According to r²SCAN, LaRu4Sb12 (Im-3) has an E_f of -0.41 eV atom⁻¹.

According to the study of doping limits (r2SCAN+rVV10, against HSE06's band edges), monoclinic InAsTe3 (P2_1/m) has an n-type Fermi-level pinning position below the conduction band edge of -0.57 eV, a p-type doping limit relative to the valence band maximum of 0.21 eV and a higher of the two doping limits, each measured into the gap from its band edge of 0.21 eV.

According to r²SCAN, a (100)-oriented surface of orthorhombic rhodium zinc boride (Rh8Zn5B4) (Cmmm) has a γ_surf of 1.86 J m⁻².

At the the study of a defect (r2SCAN, against HSE06's band edges) level, interstitial Ag in HfZr3O8 (I-42m) shows a formation energy of the defect with the Fermi level at mid-gap, under growth conditions that favour it of 4.94 eV and a silver interstitial defect formation energy relative to the pure element, with the Fermi level at midgap of 4.94 eV.

At the r²SCAN level, a (110)-oriented surface of cubic Ru16Si15Sb (Fm-3m) shows a γ_surf of 1.42 J m⁻².

According to r²SCAN, beta-Ga2O3 has a computed Eg (direct) of 3.05 eV. When it is measured, the smallest direct gap is 4.9 eV (β, ARPES).

According to r²SCAN, a (321)-oriented surface of cubic Nb-Pt-Cu compound Nb6PtCu (Pm-3) has a γ_surf of 2.54 J m⁻².

At the r²SCAN level, cubic gadolinium cobalt germanide (Gd3Co4Ge4) (I-43m) shows a highest magnetic moment on any atom of 7.03 μB, a μ_0M_s of 0.00 T, an abs(P(EF)) of 0.00 % and an energy by which FM order is favored over the best competing order of -36 meV per magnetic atom.